DFT results

Crystal	Functional	Remark	Work of separation [J/m²]
hexagonal La(0001) on a monoclinic Ta₂O₅(110) substrate	r2SCAN+rVV10	this method failed a lab check: work of separation	2.48